Calculated properties

formula; symmetry; functional; DOS at E_F [per eV per atom]
SrPtRuO₆; P312, no. 149; r2SCAN; 0.46